compound, symmetry, system, experiment, theory, result
Ge4Ta2TiV4Zr, No. 25, -, -, GGA-PBEsol, DOS near E_F (about ±0.4 eV) 0.516 states/eV per atom
rhombohedral graphite (C), R-3m, "+2% uniaxial strain along [0001], other dimensions held", "unstrained C (phase not stated): refractive index 2.42 (at 589 nm, 4-coordinate polymorph)", r²SCAN+rVV10, optical reflectivity at a wavelength of 589 nm 26.96 %; refractive index n (λ = 589 nm) 2.509; absorption index k at 589 nm 1.195; refractive index n (λ = 193 nm) 0.840; absorption index k at 193 nm 0.613